Calculated properties

We ran r2SCAN+rVV10 on a surface Ni atom (bonded to 5 Si; 0.1 Å below the surface's top heavy atom; one of 4 alike) of bare (010) surface of NiSi (space group Pnma, b < a and b < c) (remark: the thin slab distorts; the surface is metastable, as it has a lower form) and found that its shortest Ni–Si bond length is 2.27 angstrom and its length of the longest nickel–silicon bond is 2.62 angstrom.